Computed values

RPBE gives Mn at the Σ9 (114)[1-10] symmetric tilt grain boundary in fcc Rh (0.82 solute atoms per nm²) (remark: the same calculation in r2SCAN missed its lab check) an impurity segregation energy at its preferred segregation site, relative to its preferred site in bulk rhodium (negative if bound) of -0.20 eV.